Relaxed structures from a DFT study of interstitial H near the interface of pseudomorphic In0.5Ga0.5As on InP(001)

They can include metastable forms and reference structures, such as a clean host or a free molecule. Learned potentials proposed many of the starting structures, and made any amorphous part.

A periodic cell (As56Ga24HIn72P40, charge +1), relaxed in r2SCAN:
193
Lattice="11.8138 0 0 0 11.8138 0 0 0 35.5036" pbc="T T T"
As 4.37 1.573 0.763
As 10.277 1.572 0.763
As 1.529 4.338 0.763
As 7.436 4.337 0.763
As 4.37 7.479 0.763
As 10.277 7.479 0.763
As 1.529 10.245 0.763
As 7.436 10.244 0.763
In 5.904 0.003 2.195
In 11.811 0.003 2.195
Ga 2.951 2.956 2.233
Ga 8.857 2.956 2.232
In 5.904 5.91 2.195
In 11.811 5.91 2.195
Ga 2.951 8.863 2.232
Ga 8.858 8.863 2.232
As 1.6 1.461 3.678
As 7.507 1.461 3.678
As 4.302 4.452 3.678
As 10.209 4.451 3.677
As 1.6 7.368 3.677
As 7.507 7.368 3.678
As 4.302 10.358 3.678
As 10.209 10.359 3.677
Ga 2.952 0.004 5.15
Ga 8.859 0.003 5.15
In 5.906 2.958 5.119
In 11.812 2.958 5.12
Ga 8.858 5.909 5.15
In 0.001 8.866 5.119
In 5.906 8.864 5.12
Ga 2.951 5.911 5.15
As 4.317 1.484 6.602
As 10.224 1.483 6.602
As 1.587 4.433 6.603
As 7.493 4.431 6.604
As 4.317 7.391 6.603
As 10.225 7.391 6.598
As 1.588 10.34 6.604
As 7.494 10.339 6.603
Ga 8.863 8.864 8.048
In 0.001 0.008 8.069
In 5.906 0.006 8.067
Ga 2.954 2.959 8.052
Ga 8.859 2.955 8.053
In 5.904 5.911 8.068
In 11.812 5.915 8.065
Ga 2.955 8.867 8.054
As 1.599 1.49 9.53
As 7.502 1.486 9.532
As 4.309 4.428 9.531
As 10.216 4.43 9.524
As 1.597 7.395 9.528
As 7.507 7.394 9.523
As 4.311 10.34 9.531
As 10.218 10.335 9.527
Ga 2.958 0.012 10.981
Ga 8.86 0 10.975
In 0.007 2.971 10.988
In 5.905 2.958 10.997
Ga 2.951 5.913 10.977
Ga 8.853 5.904 10.972
In 0.007 8.873 10.99
In 5.92 8.873 10.984
As 10.219 1.482 12.44
As 4.336 7.373 12.438
As 10.226 7.372 12.44
As 4.319 1.471 12.467
As 7.492 4.449 12.462
As 1.59 4.455 12.466
As 1.592 10.363 12.46
As 7.499 10.358 12.465
In 0.001 0.043 13.922
Ga 2.953 2.963 13.896
Ga 8.853 2.953 13.886
In 5.898 5.908 13.949
In 11.789 5.907 13.938
Ga 8.855 8.835 13.868
Ga 2.994 8.875 13.857
In 5.91 0.009 13.955
As 1.649 7.389 15.341
As 1.605 1.519 15.398
As 7.508 1.516 15.398
As 4.299 4.407 15.4
As 10.215 4.384 15.387
As 7.499 7.421 15.389
As 4.312 10.314 15.396
As 10.17 10.347 15.36
In 0.315 9.213 16.59
Ga 3 0.048 16.824
Ga 8.785 5.834 16.768
Ga 8.854 0.033 16.853
In 0.005 2.958 16.906
In 5.9 2.957 16.894
Ga 2.972 5.911 16.854
In 5.908 8.869 16.901
H 11.065 7.918 17.756
As 4.381 1.399 18.34
As 10.272 1.393 18.33
As 1.539 4.54 18.326
As 7.426 4.515 18.342
As 4.377 7.29 18.328
As 7.445 10.448 18.322
As 1.613 10.515 18.384
As 10.049 7.063 18.521
In 8.848 2.943 19.907
In 2.947 2.959 19.899
In 2.969 8.836 19.908
In 11.788 0.027 19.96
In 0.031 5.827 20.029
In 5.894 5.905 19.956
In 8.794 8.914 19.962
In 5.9 11.812 19.951
P 1.467 1.503 21.4
P 7.367 1.494 21.402
P 4.428 4.406 21.401
P 10.323 4.37 21.437
P 1.464 7.409 21.404
P 7.352 7.4 21.421
P 4.431 10.311 21.399
P 10.347 10.32 21.408
In 8.85 0.003 22.877
In 11.811 2.93 22.935
In 5.898 2.95 22.909
In 2.95 5.903 22.876
In 8.85 5.904 22.884
In 5.886 8.86 22.925
In 11.808 8.858 22.921
In 2.947 11.812 22.867
P 4.416 1.466 24.354
P 10.322 1.455 24.372
P 1.476 4.435 24.359
P 7.377 4.432 24.36
P 4.41 7.372 24.366
P 10.324 7.374 24.36
P 1.478 10.345 24.357
P 7.381 10.342 24.358
In 5.899 -0.001 25.841
In 2.948 2.95 25.842
In 8.851 2.951 25.846
In 5.898 5.903 25.846
In 11.808 5.904 25.845
In 2.943 8.86 25.847
In 8.852 8.859 25.844
In 11.809 11.804 25.851
P 1.47 1.474 27.308
P 7.374 1.474 27.31
P 4.424 4.427 27.31
P 10.331 4.428 27.308
P 1.466 7.381 27.311
P 7.375 7.381 27.308
P 4.425 10.336 27.308
P 10.331 10.331 27.313
In 2.948 -0.001 28.792
In 5.9 2.951 28.791
In 11.808 2.952 28.789
In 2.947 5.905 28.792
In 8.854 5.906 28.791
In 5.9 8.859 28.789
In 11.806 8.856 28.794
In 8.854 11.812 28.792
P 4.418 1.484 30.259
P 10.325 1.484 30.258
P 1.476 4.42 30.258
P 7.383 4.421 30.258
P 4.418 7.391 30.258
P 10.324 7.389 30.261
P 1.477 10.328 30.258
P 7.383 10.327 30.258
In 5.902 0 31.717
In 11.809 0 31.716
In 5.902 5.907 31.716
In 11.809 5.905 31.717
In 2.948 2.953 31.758
In 8.855 2.953 31.758
In 2.949 8.86 31.758
In 8.854 8.86 31.759
P 1.465 1.453 33.209
P 7.373 1.453 33.209
P 4.431 4.454 33.209
P 10.338 4.453 33.21
P 1.466 7.36 33.209
P 7.372 7.36 33.21
P 4.431 10.361 33.21
P 10.338 10.361 33.209
In 2.95 0.001 34.715
In 8.856 0.001 34.714
In 5.903 2.955 34.66
In 11.81 2.954 34.661
In 2.95 5.908 34.715
In 8.856 5.908 34.715
In 5.903 8.861 34.661
In 11.81 8.862 34.66

A periodic cell (As56Ga24HIn72P40, charge +1), relaxed in r2SCAN:
193
Lattice="11.8138 0 0 0 11.8138 0 0 0 35.5036" pbc="T T T"
As 4.37 1.572 0.764
As 10.277 1.572 0.765
As 1.529 4.337 0.764
As 7.436 4.338 0.764
As 4.37 7.479 0.765
As 10.277 7.479 0.764
As 1.529 10.244 0.764
As 7.435 10.244 0.763
In 5.902 0 2.196
In 11.809 0 2.197
Ga 2.949 2.955 2.233
Ga 8.855 2.954 2.234
In 5.902 5.907 2.197
In 11.808 5.907 2.196
Ga 2.949 8.861 2.234
Ga 8.854 8.861 2.232
As 1.597 1.46 3.68
As 7.503 1.459 3.679
As 4.299 4.449 3.68
As 10.206 4.449 3.68
As 1.597 7.365 3.679
As 7.504 7.366 3.68
As 4.299 10.357 3.68
As 10.204 10.356 3.679
In 5.899 2.953 5.122
In 11.808 2.953 5.122
In 5.9 8.86 5.122
In 11.804 8.858 5.119
Ga 2.948 0.002 5.152
Ga 8.854 0.001 5.151
Ga 2.947 5.907 5.151
Ga 8.854 5.907 5.152
As 4.312 1.481 6.609
As 10.217 1.48 6.605
As 1.582 4.428 6.606
As 7.487 4.428 6.605
As 4.309 7.386 6.605
As 10.22 7.383 6.608
As 1.576 10.336 6.599
As 7.489 10.335 6.605
Ga 2.937 8.861 8.047
In 5.903 0.001 8.071
In 11.807 0.002 8.069
Ga 2.946 2.956 8.059
Ga 8.852 2.954 8.055
In 5.897 5.905 8.069
In 11.807 5.903 8.074
Ga 8.852 8.858 8.053
As 1.584 1.486 9.534
As 7.498 1.486 9.536
As 4.302 4.426 9.537
As 10.21 4.418 9.535
As 1.588 7.39 9.534
As 7.495 7.388 9.529
As 4.29 10.335 9.519
As 10.21 10.331 9.53
Ga 2.949 0.008 10.976
Ga 8.856 -0.001 10.977
In 11.801 2.948 11.008
In 5.899 2.955 11.001
Ga 2.942 5.907 10.986
Ga 8.848 5.899 10.975
In 5.873 8.852 10.971
In 11.802 8.86 10.993
As 7.445 10.363 12.425
As 10.222 1.444 12.482
As 4.304 1.468 12.462
As 1.575 4.449 12.467
As 7.494 4.442 12.463
As 4.317 7.361 12.466
As 10.211 7.367 12.454
As 1.598 10.336 12.454
Ga 8.758 8.82 13.817
In 0.076 0.027 13.946
Ga 2.948 2.962 13.895
Ga 8.855 2.954 13.896
Ga 2.984 8.879 13.891
In 5.891 0.013 13.955
In 5.907 5.9 13.959
In 11.779 5.892 13.955
As 9.997 10.47 15.233
As 1.618 1.527 15.426
As 7.463 1.552 15.394
As 4.309 4.392 15.396
As 10.21 4.381 15.404
As 1.648 7.368 15.355
As 7.497 7.415 15.407
As 4.318 10.305 15.405
H 10.605 9.492 16.238
Ga 2.997 0.02 16.822
Ga 2.981 5.876 16.837
Ga 8.863 5.894 16.811
Ga 8.763 0.087 16.873
In 0 2.959 16.926
In 5.896 2.984 16.93
In 5.901 8.857 16.919
In 0.368 8.572 17.237
As 4.375 1.384 18.345
As 10.268 1.379 18.333
As 1.546 4.534 18.338
As 7.46 4.55 18.337
As 4.36 7.281 18.336
As 7.441 10.435 18.338
As 10.254 7.252 18.366
As 1.608 10.504 18.392
In 2.956 2.957 19.907
In 8.861 2.961 19.903
In 3.001 8.865 19.949
In 8.866 8.885 19.919
In 5.914 0.007 19.961
In 11.787 0.014 19.978
In 0.009 5.876 19.99
In 5.91 5.914 19.954
P 1.47 1.506 21.401
P 7.383 1.508 21.401
P 4.442 4.411 21.397
P 10.339 4.396 21.418
P 1.477 7.411 21.403
P 7.384 7.415 21.396
P 4.461 10.329 21.427
P 10.347 10.316 21.419
In 2.952 0.008 22.876
In 8.858 0.011 22.878
In 0.006 2.951 22.923
In 5.909 2.959 22.909
In 2.962 5.907 22.871
In 8.86 5.914 22.873
In 0.009 8.858 22.921
In 5.924 8.86 22.924
P 4.427 1.475 24.356
P 10.334 1.471 24.364
P 1.488 4.443 24.358
P 7.391 4.442 24.356
P 4.43 7.378 24.357
P 10.334 7.377 24.359
P 1.486 10.349 24.36
P 7.397 10.351 24.365
In 0.002 0.001 25.846
In 5.907 0.005 25.843
In 2.957 2.957 25.843
In 8.861 2.959 25.842
In 0.003 5.908 25.843
In 5.91 5.908 25.843
In 2.959 8.862 25.842
In 8.867 8.864 25.846
P 1.478 1.48 27.308
P 7.383 1.481 27.308
P 4.434 4.433 27.31
P 10.341 4.433 27.309
P 1.478 7.386 27.307
P 7.385 7.386 27.308
P 4.434 10.34 27.309
P 10.342 10.339 27.313
In 2.954 0.002 28.791
In 8.86 0.003 28.791
In 0.001 2.955 28.789
In 5.908 2.956 28.791
In 2.954 5.909 28.791
In 8.862 5.909 28.791
In 0.003 8.861 28.791
In 5.908 8.863 28.789
P 4.425 1.487 30.259
P 10.332 1.488 30.258
P 1.483 4.425 30.258
P 7.39 4.425 30.259
P 4.425 7.394 30.258
P 10.332 7.394 30.259
P 1.484 10.332 30.259
P 7.39 10.332 30.258
In -0.001 0.001 31.716
In 5.906 0.001 31.716
In -0.001 5.908 31.717
In 5.906 5.908 31.716
In 2.953 2.955 31.758
In 8.86 2.955 31.758
In 2.953 8.862 31.758
In 8.86 8.862 31.758
P 1.469 1.455 33.21
P 7.376 1.455 33.21
P 4.435 4.456 33.21
P 10.341 4.456 33.211
P 1.469 7.362 33.21
P 7.376 7.362 33.21
P 4.434 10.363 33.211
P 10.341 10.363 33.21
In 2.95 0.001 34.715
In 8.858 0.001 34.715
In 5.904 2.954 34.661
In 11.811 2.954 34.661
In 2.951 5.908 34.715
In 8.857 5.908 34.715
In 5.904 8.861 34.661
In 11.811 8.861 34.661

A periodic cell (As56Ga24HIn72P40, charge +1), relaxed in r2SCAN:
193
Lattice="11.8138 0 0 0 11.8138 0 0 0 35.5036" pbc="T T T"
As 4.378 1.573 0.765
As 10.284 1.573 0.766
As 1.537 4.338 0.765
As 7.443 4.339 0.766
As 4.377 7.48 0.765
As 10.285 7.48 0.765
As 1.536 10.245 0.766
As 7.444 10.245 0.765
In 0.005 0.003 2.198
In 5.912 0.004 2.197
Ga 2.958 2.956 2.234
Ga 8.865 2.957 2.235
In 0.005 5.91 2.197
In 5.911 5.911 2.198
Ga 2.958 8.863 2.235
Ga 8.866 8.864 2.233
As 1.608 1.461 3.68
As 7.515 1.461 3.681
As 4.309 4.451 3.681
As 10.217 4.452 3.68
As 1.608 7.368 3.681
As 7.516 7.369 3.679
As 4.31 10.359 3.68
As 10.217 10.359 3.681
In 0.007 2.958 5.122
In 5.913 2.957 5.124
In 0.007 8.864 5.123
In 5.917 8.867 5.12
Ga 2.961 0.004 5.152
Ga 8.867 0.004 5.153
Ga 2.959 5.91 5.153
Ga 8.867 5.911 5.152
As 4.324 1.483 6.607
As 10.233 1.483 6.606
As 1.595 4.43 6.609
As 7.503 4.431 6.606
As 4.331 7.389 6.601
As 10.231 7.39 6.606
As 1.598 10.338 6.606
As 7.501 10.342 6.608
Ga 2.97 8.864 8.049
In 0.01 0.006 8.069
In 5.913 0.008 8.075
Ga 2.961 2.956 8.06
Ga 8.868 2.958 8.056
In 0.004 5.909 8.072
In 5.914 5.909 8.07
Ga 8.868 8.867 8.054
As 1.605 1.485 9.538
As 7.51 1.493 9.536
As 4.322 4.425 9.536
As 10.223 4.425 9.537
As 1.617 7.389 9.52
As 7.51 7.394 9.531
As 4.318 10.335 9.536
As 10.226 10.337 9.529
Ga 2.965 0.004 10.988
Ga 8.872 0.011 10.976
In 0.007 2.955 11.002
In 5.918 2.961 11.009
Ga 2.958 5.903 10.978
Ga 8.864 5.911 10.977
In 0.032 8.872 10.972
In 5.918 8.865 10.995
As 10.275 7.36 12.426
As 4.332 1.46 12.47
As 10.226 1.468 12.464
As 1.603 4.441 12.463
As 7.499 4.465 12.482
As 4.309 7.388 12.456
As 1.589 10.363 12.465
As 7.51 10.357 12.455
Ga 8.962 8.902 13.817
Ga 2.958 2.948 13.897
Ga 8.864 2.955 13.898
In 5.83 5.881 13.946
Ga 2.92 8.844 13.892
In 5.941 0.015 13.956
In 11.812 0.009 13.959
In 0.014 5.895 13.955
As 7.724 7.252 15.232
As 1.595 1.518 15.396
As 7.509 1.528 15.405
As 4.288 4.383 15.428
As 10.255 4.357 15.396
As 1.586 7.418 15.406
As 10.222 10.309 15.407
As 4.256 10.355 15.355
H 7.11 8.23 16.232
Ga 2.923 0.034 16.838
Ga 8.855 0.013 16.81
Ga 2.907 5.889 16.823
In 0.007 2.924 16.931
In 5.905 2.949 16.928
Ga 8.956 5.823 16.875
In 0.003 8.867 16.921
In 5.532 9.15 17.239
As 4.359 1.374 18.34
As 10.257 1.356 18.338
As 1.529 4.522 18.346
As 7.452 4.529 18.334
As 10.278 7.289 18.34
As 1.545 10.442 18.338
As 4.293 7.218 18.395
As 7.464 10.468 18.364
In 8.859 2.946 19.904
In 2.95 2.952 19.908
In 8.852 8.839 19.919
In 5.898 0.031 19.99
In 5.934 5.896 19.978
In 11.805 5.901 19.961
In 2.902 8.859 19.953
In 11.809 11.809 19.956
P 1.464 1.498 21.399
P 7.38 1.512 21.42
P 4.436 4.405 21.401
P 10.336 4.4 21.401
P 1.443 7.393 21.429
P 7.373 7.408 21.42
P 4.43 10.312 21.404
P 10.335 10.309 21.398
In 2.944 0.002 22.872
In 5.898 2.958 22.924
In 11.811 2.951 22.91
In 2.955 5.901 22.877
In 8.861 5.898 22.878
In 5.896 8.865 22.922
In 11.794 8.862 22.926
In 8.86 11.81 22.875
P 4.417 1.467 24.359
P 10.329 1.468 24.358
P 1.479 4.434 24.357
P 7.385 4.439 24.364
P 4.419 7.374 24.361
P 10.321 7.371 24.367
P 1.476 10.345 24.358
P 7.386 10.345 24.361
In 5.903 0.001 25.844
In 11.811 0.001 25.845
In 2.949 2.952 25.844
In 8.858 2.951 25.843
In -0.001 5.905 25.844
In 5.904 5.909 25.847
In 2.947 8.861 25.843
In 8.853 8.859 25.848
P 1.472 1.476 27.311
P 7.38 1.476 27.31
P 4.428 4.429 27.309
P 10.337 4.429 27.309
P 1.473 7.383 27.31
P 7.378 7.384 27.314
P 4.428 10.337 27.309
P 10.336 10.337 27.309
In 2.953 0 28.792
In 8.859 0 28.792
In 5.906 2.954 28.79
In 11.812 2.954 28.792
In 2.952 5.907 28.792
In 8.86 5.907 28.792
In 5.903 8.862 28.793
In 11.812 8.861 28.79
P 4.424 1.485 30.259
P 10.33 1.485 30.26
P 1.482 4.423 30.26
P 7.389 4.422 30.259
P 4.423 7.392 30.261
P 10.331 7.392 30.26
P 1.482 10.329 30.259
P 7.388 10.33 30.26
In 0.001 0.002 31.717
In 5.908 0.002 31.718
In 0.001 5.909 31.717
In 5.908 5.909 31.717
In 2.954 2.955 31.759
In 8.861 2.955 31.759
In 2.954 8.862 31.759
In 8.861 8.862 31.759
P 1.472 1.454 33.211
P 7.379 1.455 33.212
P 4.438 4.455 33.211
P 10.344 4.455 33.211
P 1.472 7.361 33.212
P 7.379 7.361 33.211
P 4.438 10.362 33.211
P 10.345 10.362 33.211
In 2.956 0.003 34.716
In 8.864 0.003 34.716
In 0.003 2.956 34.662
In 5.91 2.957 34.662
In 2.956 5.909 34.716
In 8.863 5.91 34.716
In 0.003 8.863 34.662
In 5.91 8.863 34.662

A periodic cell (As56Ga24HIn72P40, net moment 1 μB), relaxed in r2SCAN:
193
Lattice="11.8138 0 0 0 11.8138 0 0 0 35.5036" pbc="T T T"
As 4.377 1.567 0.763
As 10.284 1.567 0.764
As 1.535 4.334 0.763
As 7.442 4.333 0.763
As 4.377 7.474 0.764
As 10.285 7.473 0.762
As 1.535 10.24 0.764
As 7.442 10.24 0.764
Ga 2.958 2.95 2.233
Ga 8.864 2.95 2.235
In 0.004 5.905 2.199
In 5.911 5.903 2.199
Ga 2.957 8.858 2.235
Ga 8.867 8.857 2.232
In 0.003 11.811 2.2
In 5.911 11.811 2.199
As 1.608 1.456 3.677
As 7.514 1.454 3.68
As 4.31 4.442 3.679
As 10.217 4.443 3.678
As 1.608 7.362 3.68
As 7.519 7.36 3.675
As 10.216 10.349 3.679
As 4.309 10.351 3.678
In 0.006 2.949 5.124
In 5.912 2.948 5.128
In 0.006 8.856 5.128
In 5.917 8.854 5.117
Ga 2.961 5.901 5.152
Ga 8.867 5.902 5.152
Ga 2.958 11.811 5.151
Ga 8.867 11.808 5.153
As 4.322 1.471 6.605
As 10.234 1.471 6.602
As 1.595 4.422 6.603
As 7.503 4.423 6.604
As 4.335 7.376 6.596
As 10.232 7.377 6.605
As 1.596 10.334 6.604
As 7.501 10.327 6.601
Ga 2.975 8.857 8.044
Ga 2.959 2.948 8.06
Ga 8.87 2.946 8.054
In 0.009 5.9 8.075
In 5.915 5.899 8.076
Ga 8.869 8.855 8.056
In 0.009 11.811 8.077
In 5.912 11.803 8.071
As 1.606 1.477 9.54
As 7.513 1.471 9.522
As 4.32 4.414 9.535
As 10.227 4.412 9.532
As 1.626 7.383 9.513
As 7.511 7.385 9.533
As 4.317 10.325 9.538
As 10.225 10.324 9.531
In 0.009 2.947 11.01
In 5.915 2.931 10.992
Ga 2.963 5.902 10.982
Ga 8.87 5.898 10.978
In 0.044 8.864 10.968
In 5.918 8.855 11.002
Ga 2.966 11.811 10.996
Ga 8.869 11.812 10.98
As 7.503 4.424 12.45
As 10.29 7.351 12.417
As 4.333 1.452 12.476
As 10.228 1.453 12.463
As 1.604 4.442 12.462
As 4.316 7.378 12.467
As 7.505 10.348 12.464
As 1.591 10.353 12.471
Ga 8.972 8.885 13.806
Ga 8.864 2.941 13.896
Ga 2.961 2.954 13.898
In 5.865 5.851 13.917
Ga 2.934 8.849 13.907
In 0 0.003 13.968
In 0.018 5.893 13.964
In 5.927 11.811 13.977
As 7.754 7.207 15.18
As 1.585 1.534 15.393
As 7.507 1.52 15.41
As 4.295 4.394 15.421
As 10.246 4.358 15.392
As 1.59 7.418 15.412
As 10.212 10.305 15.409
As 4.242 10.359 15.39
H 6.931 8.198 16.068
Ga 2.914 0.048 16.832
Ga 8.851 0.011 16.831
Ga 2.925 5.904 16.838
In 0.004 2.938 16.923
In 5.903 2.953 16.922
Ga 8.948 5.834 16.862
In 0.003 8.873 16.92
In 5.602 9.112 17.198
As 4.355 1.383 18.343
As 10.258 1.373 18.344
As 1.528 4.533 18.347
As 7.447 4.539 18.332
As 10.272 7.295 18.34
As 1.539 10.453 18.341
As 4.287 7.248 18.413
As 7.456 10.491 18.396
In 2.949 2.964 19.905
In 8.854 2.961 19.903
In 2.9 8.878 19.948
In 8.85 8.854 19.916
In 11.804 0.005 19.955
In 5.896 0.052 19.994
In 5.922 5.91 19.97
In 11.807 5.915 19.959
P 1.463 1.507 21.402
P 7.379 1.532 21.434
P 4.434 4.414 21.408
P 10.336 4.413 21.405
P 1.439 7.408 21.436
P 7.372 7.414 21.42
P 4.427 10.327 21.409
P 10.334 10.318 21.407
In 2.944 0.012 22.873
In 8.857 0.008 22.872
In 5.899 2.976 22.928
In 11.809 2.96 22.907
In 2.95 5.912 22.872
In 8.86 5.909 22.876
In 5.895 8.874 22.915
In 11.792 8.872 22.928
P 4.417 1.478 24.365
P 10.329 1.476 24.363
P 1.478 4.442 24.361
P 7.386 4.453 24.374
P 4.418 7.383 24.363
P 10.319 7.381 24.374
P 1.475 10.355 24.364
P 7.384 10.353 24.362
In 5.901 0.007 25.841
In 11.809 0.009 25.845
In 2.946 2.959 25.844
In 8.857 2.958 25.842
In 5.901 5.92 25.848
In 11.81 5.911 25.842
In 2.947 8.868 25.84
In 8.848 8.867 25.847
P 1.471 1.482 27.316
P 7.378 1.481 27.312
P 4.426 4.435 27.312
P 10.336 4.434 27.314
P 1.472 7.388 27.311
P 7.375 7.391 27.321
P 4.427 10.342 27.312
P 10.333 10.342 27.312
In 2.951 0.004 28.791
In 8.857 0.005 28.791
In 5.904 2.958 28.788
In 11.811 2.959 28.792
In 2.95 5.912 28.791
In 8.858 5.911 28.791
In 5.901 8.868 28.794
In 11.81 8.865 28.788
P 4.424 1.488 30.261
P 10.329 1.488 30.261
P 1.481 4.426 30.262
P 7.388 4.424 30.26
P 4.422 7.395 30.262
P 10.33 7.394 30.261
P 1.48 10.331 30.26
P 7.388 10.334 30.262
In 5.905 0.003 31.718
In 11.812 0.002 31.717
In 5.905 5.909 31.717
In 11.812 5.909 31.718
In 2.952 2.956 31.758
In 8.858 2.955 31.758
In 2.951 8.862 31.759
In 8.859 8.862 31.758
P 1.471 1.453 33.211
P 7.378 1.453 33.212
P 4.436 4.454 33.211
P 10.343 4.453 33.211
P 1.471 7.36 33.211
P 7.378 7.36 33.211
P 4.436 10.36 33.211
P 10.343 10.361 33.211
In 2.954 -0.001 34.716
In 8.861 -0.001 34.716
In 0 2.953 34.662
In 5.907 2.953 34.662
In 2.954 5.906 34.716
In 8.861 5.906 34.716
In 0.001 8.86 34.662
In 5.907 8.86 34.662

A periodic cell (As56Ga24HIn72P40, charge -1), relaxed in r2SCAN:
193
Lattice="11.8138 0 0 0 11.8138 0 0 0 35.5036" pbc="T T T"
As 4.376 1.566 0.77
As 10.281 1.566 0.769
As 1.534 4.334 0.768
As 7.44 4.334 0.768
As 4.374 7.474 0.769
As 10.282 7.473 0.769
As 1.533 10.241 0.768
As 7.441 10.241 0.767
Ga 2.953 2.95 2.245
Ga 8.86 2.949 2.245
In 0.001 5.902 2.212
In 5.906 5.901 2.212
Ga 2.952 8.856 2.245
Ga 8.86 8.856 2.245
In -0.001 11.809 2.212
In 5.908 11.808 2.211
As 1.603 1.455 3.688
As 7.51 1.454 3.689
As 4.304 4.441 3.69
As 10.212 4.441 3.688
As 1.603 7.362 3.69
As 7.509 7.361 3.687
As 4.305 10.347 3.688
As 10.211 10.348 3.689
In 5.903 2.943 5.147
In 11.812 2.946 5.147
In 5.902 8.848 5.146
In 11.812 8.853 5.147
Ga 2.953 5.901 5.174
Ga 8.86 5.9 5.168
Ga 2.956 11.809 5.169
Ga 8.861 11.808 5.173
As 4.315 1.469 6.624
As 10.228 1.467 6.622
As 1.589 4.422 6.619
As 7.495 4.421 6.613
As 4.32 7.37 6.626
As 10.224 7.373 6.618
As 1.594 10.328 6.612
As 7.488 10.33 6.613
Ga 2.95 2.949 8.092
Ga 8.856 2.945 8.08
In 0 5.896 8.103
In 5.905 5.881 8.108
Ga 2.954 8.855 8.085
Ga 8.851 8.851 8.073
In 0.017 11.808 8.099
In 5.902 11.8 8.106
As 7.491 1.487 9.544
As 10.215 4.41 9.549
As 1.599 7.382 9.548
As 7.498 7.378 9.543
As 10.22 10.32 9.522
As 1.605 1.476 9.562
As 4.314 4.4 9.568
As 4.295 10.329 9.558
In 11.811 2.941 11.036
Ga 2.956 5.898 11.019
Ga 8.859 5.898 11.01
In 5.89 8.844 11.019
In 11.795 8.844 11.013
Ga 8.862 11.808 10.975
Ga 2.98 0.025 11.056
In 5.866 2.89 11.073
As 7.522 10.326 12.412
As 10.209 1.45 12.475
As 1.6 4.423 12.483
As 7.479 4.432 12.457
As 10.231 7.348 12.478
As 4.301 7.37 12.498
As 1.55 10.355 12.453
As 4.398 1.353 12.59
Ga 2.984 2.908 13.898
Ga 8.853 2.964 13.91
Ga 8.838 8.848 13.916
Ga 2.87 8.855 13.91
In 0.001 5.882 13.976
In 5.896 5.879 13.98
In 11.793 11.803 13.989
In 6.073 11.592 14.194
As 1.563 1.533 15.406
As 7.523 1.568 15.437
As 4.277 4.397 15.415
As 10.217 4.384 15.412
As 7.537 7.341 15.393
As 1.571 7.396 15.42
As 4.117 10.319 15.413
H 7.087 10.305 15.41
As 10.184 10.305 15.417
In 6.088 9.103 16.684
Ga 8.857 5.867 16.843
Ga 2.852 0.011 16.851
Ga 8.846 0.019 16.852
In 0.008 2.98 16.93
In 5.883 2.97 16.92
Ga 2.998 5.963 16.865
In 11.79 8.863 16.91
As 4.483 7.409 18.213
As 4.341 1.362 18.32
As 10.287 1.394 18.346
As 1.566 4.564 18.332
As 10.253 7.277 18.334
As 7.435 4.527 18.354
As 1.501 10.43 18.366
As 7.488 10.482 18.414
In 2.996 8.836 19.832
In 2.958 2.962 19.88
In 8.862 2.957 19.894
In 0.004 5.92 19.934
In 5.87 5.964 19.889
In 8.865 8.856 19.918
In 5.888 0.018 19.959
In 11.799 0.011 19.963
P 1.475 1.513 21.4
P 7.371 1.517 21.408
P 4.442 4.431 21.376
P 10.347 4.418 21.396
P 1.488 7.424 21.376
P 7.365 7.402 21.4
P 4.421 10.313 21.394
P 10.344 10.317 21.423
In 2.953 0.006 22.848
In 2.953 5.915 22.835
In 8.858 5.913 22.848
In 8.85 0.007 22.856
In 0.001 2.964 22.891
In 5.905 2.983 22.886
In 0.022 8.866 22.89
In 5.903 8.869 22.886
P 4.427 1.483 24.344
P 1.486 4.449 24.349
P 4.422 7.38 24.348
P 10.338 7.383 24.345
P 10.331 1.476 24.351
P 7.392 4.45 24.358
P 7.383 10.349 24.355
P 1.489 10.354 24.359
In 5.903 0.011 25.822
In 11.812 0.007 25.824
In 2.954 2.96 25.82
In 8.861 2.959 25.825
In 0.001 5.913 25.822
In 5.905 5.917 25.825
In 2.958 8.864 25.826
In 8.864 8.865 25.818
P 1.477 1.483 27.302
P 7.382 1.481 27.305
P 4.432 4.435 27.303
P 10.341 4.436 27.304
P 1.476 7.388 27.304
P 7.385 7.39 27.303
P 4.434 10.344 27.305
P 10.338 10.341 27.303
In 2.953 0.004 28.778
In 8.86 0.003 28.779
In 0.001 2.958 28.778
In 5.907 2.958 28.778
In 2.953 5.91 28.779
In 8.861 5.911 28.778
In 0 8.864 28.777
In 5.909 8.866 28.778
P 4.425 1.487 30.256
P 10.333 1.487 30.256
P 1.483 4.425 30.257
P 7.39 4.425 30.256
P 4.426 7.395 30.255
P 10.332 7.394 30.256
P 1.483 10.332 30.256
P 7.391 10.332 30.258
In 0 0.001 31.713
In 5.906 0.002 31.713
In 0 5.908 31.713
In 5.907 5.908 31.712
In 2.954 2.954 31.754
In 8.861 2.954 31.753
In 2.954 8.861 31.753
In 8.861 8.861 31.755
P 1.472 1.453 33.211
P 7.378 1.453 33.211
P 4.438 4.454 33.211
P 10.344 4.453 33.211
P 1.472 7.36 33.21
P 7.378 7.359 33.211
P 4.437 10.36 33.211
P 10.344 10.36 33.211
In 0 2.952 34.666
In 5.907 2.951 34.666
In 2.953 5.906 34.719
In 8.86 5.905 34.72
In 0 8.858 34.666
In 5.906 8.858 34.666
In 2.953 11.812 34.72
In 8.86 11.812 34.718
